DFT results

## WO2I2(ads) on W(110)
RPBE//rev-vdW-DF2 results
remark: the same calculation in rev-vdW-DF2 missed its lab check; some starts fell apart, so it may be short-lived
adsorption energy (negative if bound): -3.49 eV
formation energy (against W(s), HI(g), H2O(g) and H2(g)): -4.47 eV

## the reaction AlH(CH3)2* + TiCl4* → AlH(CH3)2Cl* + TiCl3* on Al-terminated Al3Ti(110)
harmonic transition-state theory on RPBE//rev-vdW-DF2 results
remark: the program warned about an electronic state
log10 of the forward rate constant in s⁻¹ (200 °C, per site at unit coverages): 7.2
log10 of the forward rate constant in s⁻¹ (300 °C, per site at unit coverages): 8.4
log10 of the forward rate constant in s⁻¹ (400 °C, per site at unit coverages): 9.1
log10 of the backward rate constant in s⁻¹ (300 °C, per site at unit coverages): 10.3

## the reaction AlH2F* → AlHF* + H* on Al/Co-terminated CoAl(110)
harmonic transition-state theory on optB88-vdW//rev-vdW-DF2 results
remark: the same calculation in rev-vdW-DF2 missed its lab check on barriers
log10 of the forward rate constant in s⁻¹ (200 °C): 13.0
log10 of the forward rate constant in s⁻¹ (300 °C): 13.1
log10 of the forward rate constant in s⁻¹ (400 °C): 13.1
log10 of the backward rate constant in s⁻¹ (300 °C, per site at unit coverages): 11.6
log10 of the reaction probability per collision from the gas (300 °C): 0.0

## amorphous Ga-Zn mixed oxide with a molar Ga-to-Zn ratio of 1:1, O atom (neighbours Ga at 1.85 Å (which has 4 O), Zn at 1.94 Å (3 O), Zn at 2.02 Å (4 O), Zn at 2.09 Å (3 O); 2.77 Å from the defect) at an O vacancy (charge +1; the missing O was bonded to 4 Zn; nearest metals Zn at 1.9 Å, Zn at 1.9 Å, Zn at 2.1 Å, Zn at 2.8 Å and Ga at 3.3 Å)
HSE06 on r2SCAN geometries results
remark: a learned potential made the glass; this form is never the stable one in HSE06
net s spin on the atom (in its PAW sphere): 0.009 electrons
net p spin on the atom (in its PAW sphere): 0.059 electrons

## α-vanadium hemicarbide
optB88-vdW//rev-vdW-DF2 results
remark: not checked against measurements
harmonic free energy of formation at 200 °C: -0.494 eV/atom
harmonic free energy of formation at 300 °C: -0.488 eV/atom
harmonic free energy of formation at 400 °C: -0.482 eV/atom

## diamond cubic Si (space group Fd-3m), Fe migration by the interstitial mechanism, path: the lowest for long-range travel, charge 0
GGA-PBEsol results
remark: the same calculation in r2SCAN missed its lab check
lowest principal value of the saddle's elastic dipole less the ground state's orientation average (positive if it expands the crystal): 2.2 eV
middle principal value of the saddle's elastic dipole less the ground state's orientation average (positive if it expands the crystal): 2.6 eV
highest principal value of the saddle's elastic dipole less the ground state's orientation average (positive if it expands the crystal): 5.8 eV

## β-Si3N4(0001) with 6.0 OH and 6.0 NH per nm², reaction O-H* + Ru(acac)2(CO)2 → O-Ru(acac)(CO)2* + Hacac (Ru(acac)2(CO)2 = bis(acetylacetonato)dicarbonylruthenium), 1.50 nm² cell
r2SCAN+rVV10 results
remark: this method missed its lab check on barriers; the saddle may be that of another motion; the slab has a lower form
activation barrier (from the adsorbed state): 1.21 eV
transition-state energy (relative to the separated reactants): 0.30 eV

## added Ru atom in a-Si4O5N2, charge state -1, E_F at midgap, averaged over the lowest-energy site of each cell
r2SCAN+rVV10 on r2SCAN geometries results
remark: not checked against measurements; a learned potential made the glass
solution energy (against bulk Ru): 3.46 eV
solution energy (against a free Ru atom): -3.21 eV

## Ti-substituted Pbca HfO2 (antipolar orthorhombic), Ti/(all cations) = 6.25%, lattice-matched to the polar phase's (111) plane under +2% biaxial strain, own minimum-energy orientation, cation disorder from a single Hf30Ti2O64 SQS
HSE06 on r2SCAN+rVV10 geometries results
remark: not checked against measurements
calculated band gap (counting any defect levels): 4.5 eV

## gas-phase reaction YCp3(NH3) → YCp3 + NH3
r2SCAN-D4//PBE0-D3(BJ) results
remark: not checked against measurements
bond dissociation enthalpy at 298 K: 78.4 kJ/mol

## gas-phase DEA reaction SiH2BrI + e⁻ → SiH2Br⁻ + I
r2SCAN-D4//ωB97X-D3(BJ) results
remark: not checked against measurements
thermochemical threshold energy at 0 K: 1.20 eV

## reaction Cu(hfac)(vtms)* → Cu(CF3C(O)CC(CF3)O)(vtms)* + H* on Al-terminated θ-CuAl2(001) precovered with 5.5 CH3 per nm², 1.83 nm² cell, hfac: hexafluoroacetylacetonate, vtms: vinyltrimethylsilane, SiC5H12
harmonic transition-state theory on optB88-vdW//rev-vdW-DF2 results
remark: the same calculation in rev-vdW-DF2 missed its lab check on clean surfaces' barriers; the surface itself rearranges; the layer rearranges into a higher form than its reference, and a lower one may exist; may be too fast, as any rise to the separated fragments isn't counted
log10 of the reaction probability per collision from the gas (300 °C, if the layer doesn't block it): -2.4